According to rev-vdW-DF2, SiBrCl$_2$/TiSi(210) (Si termination, lattice parameters b < c < a) (remark: this method missed its lab check) has a formation energy relative to HCl(g), SiH$_4$(g), HBr(g) and H$_2$(g) of -4.11 eV. At the harmonic transition-state theory on r2SCAN+rVV10//rev-vdW-DF2 level, scission of SiHCH3* into SiCH3* and H* on the (011) face of IrSi terminated by Si (axes b < a < c) (remark: the same calculation in rev-vdW-DF2 missed its lab check on barriers; the saddle has no imaginary mode on a rigid slab) shows a base-10 logarithm of the forward reaction rate constant in s⁻¹ at 200 °C of 7.3, a base-10 logarithm of the forward reaction rate constant in s⁻¹ at 300 °C of 8.2, a base-10 logarithm of the forward reaction rate constant in s⁻¹ at 400 °C of 8.9 and a common logarithm of the rate constant of the back reaction in s⁻¹ per site, at 300 °C and unit coverages of 7.1.